First-principles data

Li2HfS3 (C2/m, no. 12)
functional: r²SCAN
electron effective mass m*: 0.58 mₑ

Na6SrCl8 (Fm-3m, no. 225)
functional: r²SCAN+rVV10
theoretical energy gap: 5.91 eV